{"formula": "YCuSnSe3", "sg": "P21/m", "xc": "r²SCAN", "4d orbital population per Y atom (occupied states)": 1.9, "3d orbital population per Cu atom (occupied states)": 9.7, "Cu 3d-band center vs. VBM (occupied states) [eV]": -1.86, "5s orbital population per Sn atom (occupied states)": 1.9, "Sn 5s-band center vs. VBM (occupied states) [eV]": -5.74, "5p orbital population per Sn atom (occupied states)": 1.6}
{"formula": "NH₄Al(BH₄)₄", "sg": "Fddd, No. 70", "xc": "r²SCAN+rVV10", "2p orbital population per N atom (occupied states)": 4.2, "N 2p-band center vs. VBM (occupied states) [eV]": -6.58, "1s orbital population per H atom (occupied states)": 0.9, "H 1s-band center vs. VBM (occupied states) [eV]": -2.79, "3p orbital population per Al atom (occupied states)": 1.3, "Al 3p-band center vs. VBM (occupied states) [eV]": -4.78}
{"formula": "FeRhGe2", "sg": "Pmc21", "xc": "r²SCAN", "4p orbital population per Ge atom (occupied states)": 2.8, "DOS-weighted average of E − EF over occupied Ge 4p states [eV]": -3.81}
{"formula": "LaCoNiSi₂", "sg": "I4̄m2, No. 119", "xc": "r²SCAN", "5d orbital population per La atom (occupied states)": 2.4, "DOS-weighted average of E − EF over occupied La 5d states [eV]": -2.80, "4f orbital population per La atom (occupied states)": 0.2, "DOS-weighted average of E − EF over occupied La 4f states [eV]": -2.07, "3d orbital population per Co atom (occupied states)": 7.9, "DOS-weighted average of E − EF over occupied Co 3d states [eV]": -2.15}
{"formula": "Li₂PbThSe₄", "sg": "P2/m, No. 10", "xc": "r²SCAN+rVV10", "6s orbital population per Pb atom (occupied states)": 2.0, "Pb 6s-band center vs. VBM (occupied states) [eV]": -6.83, "6p orbital population per Pb atom (occupied states)": 1.6, "6d orbital population per Th atom (occupied states)": 2.3, "5f orbital population per Th atom (occupied states)": 0.6, "Th 5f-band center vs. VBM (occupied states) [eV]": -1.67}
{"formula": "Ba₈Au₅", "sg": "C2/m, No. 12", "xc": "r²SCAN", "5p orbital population per Ba atom (occupied states)": 6.0, "DOS-weighted average of E − EF over occupied Ba 5p states [eV]": -14.55, "5d orbital population per Au atom (occupied states)": 9.9, "DOS-weighted average of E − EF over occupied Au 5d states [eV]": -4.84}
{"formula": "Y₂PtGe₃", "sg": "Fmmm, No. 69", "xc": "r²SCAN", "4d orbital population per Y atom (occupied states)": 2.0, "DOS-weighted average of E − EF over occupied Y 4d states [eV]": -2.75, "5d orbital population per Pt atom (occupied states)": 9.0, "DOS-weighted average of E − EF over occupied Pt 5d states [eV]": -4.08, "4s orbital population per Ge atom (occupied states)": 1.3, "DOS-weighted average of E − EF over occupied Ge 4s states [eV]": -9.75}
{"formula": "Ca₈H₂As₄O", "sg": "I4/mmm, No. 139", "xc": "r²SCAN", "1s orbital population per H atom (occupied states)": 1.6, "H 1s-band center vs. VBM (occupied states) [eV]": -4.22, "4s orbital population per As atom (occupied states)": 1.8, "As 4s-band center vs. VBM (occupied states) [eV]": -9.50, "4p orbital population per As atom (occupied states)": 5.0, "As 4p-band center vs. VBM (occupied states) [eV]": -1.36}
{"formula": "Y2Ga3Al2", "sg": "Cmcm", "xc": "r²SCAN", "3p orbital population per Al atom (occupied states)": 2.0, "DOS-weighted average of E − EF over occupied Al 3p states [eV]": -3.97}
{"formula": "Sc₂Ti₂O₇", "sg": "C2/m, No. 12", "xc": "r²SCAN", "3d orbital population per Sc atom (occupied states)": 1.1, "Sc 3d-band center vs. VBM (occupied states) [eV]": -2.30, "3d orbital population per Ti atom (occupied states)": 2.0, "Ti 3d-band center vs. VBM (occupied states) [eV]": -2.57, "2p orbital population per O atom (occupied states)": 4.9, "O 2p-band center vs. VBM (occupied states) [eV]": -1.80}
{"formula": "RbP15", "sg": "P-1", "xc": "r²SCAN+rVV10", "4p orbital population per Rb atom (occupied states)": 6.0, "Rb 4p-band center vs. VBM (occupied states) [eV]": -10.94, "3p orbital population per P atom (occupied states)": 3.4, "P 3p-band center vs. VBM (occupied states) [eV]": -3.84}
{"formula": "Mn2GaB2", "sg": "Cmmm", "xc": "r²SCAN", "3d orbital population per Mn atom (occupied states)": 5.8, "DOS-weighted average of E − EF over occupied Mn 3d states [eV]": -2.71, "4s orbital population per Ga atom (occupied states)": 1.0, "DOS-weighted average of E − EF over occupied Ga 4s states [eV]": -8.10, "4p orbital population per Ga atom (occupied states)": 2.3, "DOS-weighted average of E − EF over occupied Ga 4p states [eV]": -4.51}
{"formula": "Ca2ScPt4Ga3", "sg": "P-4m2", "xc": "r²SCAN", "4p orbital population per Ga atom (occupied states)": 2.5, "DOS-weighted average of E − EF over occupied Ga 4p states [eV]": -3.36}
{"formula": "V5As4", "sg": "I4/m", "xc": "r²SCAN", "3d orbital population per V atom (occupied states)": 4.0, "DOS-weighted average of E − EF over occupied V 3d states [eV]": -1.85, "4s orbital population per As atom (occupied states)": 1.6, "DOS-weighted average of E − EF over occupied As 4s states [eV]": -11.45, "4p orbital population per As atom (occupied states)": 3.6, "DOS-weighted average of E − EF over occupied As 4p states [eV]": -3.65}
{"formula": "C₁₆H₂₂Br₂N₂", "sg": "P1̄, No. 2", "xc": "r²SCAN+rVV10", "2p orbital population per C atom (occupied states)": 2.8, "C 2p-band center vs. VBM (occupied states) [eV]": -5.20, "1s orbital population per H atom (occupied states)": 0.7, "H 1s-band center vs. VBM (occupied states) [eV]": -5.64, "2p orbital population per N atom (occupied states)": 2.5, "N 2p-band center vs. VBM (occupied states) [eV]": -6.10}
{"formula": "Ba₂Pd₄PtSn₃", "sg": "P4̄m2, No. 115", "xc": "r²SCAN", "5s orbital population per Sn atom (occupied states)": 1.5, "DOS-weighted average of E − EF over occupied Sn 5s states [eV]": -7.42, "5p orbital population per Sn atom (occupied states)": 2.9, "DOS-weighted average of E − EF over occupied Sn 5p states [eV]": -2.68}